Simulation summary

compound & space group & theory & elastic shear modulus [GPa] & Young's modulus [GPa] \\
\hline
Cr$_{3}$GeTe$_{3}$ & P6$_{3}$/m & r2SCAN & 24 & 61 \\
Cs$_{2}$I$_{5}$KLi$_{2}$ & Pnma & r2SCAN & 4 & 11 \\
N$_{3}$PZn$_{2}$ & Cc & r2SCAN & 104 & 265 \\
AlCoO$_{3}$ & R$\bar{3}$ & r²SCAN+U & 161 & 401 \\
Ni2TiO4 & Cmmm & r²SCAN+U & 78 & 199 \\
FeMn$_{3}$ & Immm & r2SCAN & 77 & 180 \\
2H-barium manganite & P6$_{3}$/mmc & r2SCAN & 29 & 79 \\
potassium oxide (K$_{2}$O) & I4$_{1}$/amd & r2SCAN & 4 & 12 \\
Pb$_{2}$Sr & P$\bar{3}$m1 & r²SCAN+rVV10 & 17 & 43 \\
Th2GaAs & I41/amd & r²SCAN+rVV10 & 46 & 118 \\
Co$_{4}$Fe$_{8}$O$_{30}$P$_{3}$V$_{3}$ & C2 & r²SCAN+U & 60 & 158 \\
Cu$_{3}$LuO$_{4}$ & Pm$\bar{3}$n & r²SCAN+U & 51 & 140 \\
lithium pertechnetate (LiTcO$_{4}$) & F$\bar{4}$3m & r2SCAN & 6 & 16 \\
Ca4Nd4Cu3Al2O16 & I4/mmm & r2SCAN & 89 & 224 \\
AlGa$_{2}$SbSe$_{3}$ & Cm & r²SCAN+rVV10 & 28 & 70 \\
Mo4NH2 & Pbam & r2SCAN & 148 & 379 \\
AgSnTe2 & R-3m & r²SCAN+rVV10 & 27 & 71 \\
C$_{8}$CrTi$_{7}$ & Fm$\bar{3}$m & r2SCAN & 171 & 420 \\
ErMn3B2 & P6/mmm & r2SCAN & 115 & 270 \\
F$_{7}$Kr$_{2}$Sc & P4mm & r2SCAN & 11 & 30 \\
Cr$_{2}$Mo$_{4}$O$_{9}$ & P$\bar{3}$c1 & r²SCAN+U & 79 & 211 \\
pseudobrookite ferric titanate & - & r2SCAN & 70 & 187 \\
Li$_{8}$Mn$_{3}$O$_{15}$Si$_{4}$ & Cm & r²SCAN+U & 42 & 107 \\
B$_{3}$Br$_{2}$N$_{3}$Sb$_{2}$Te$_{2}$ & P321 & r²SCAN+rVV10 & 24 & 62 \\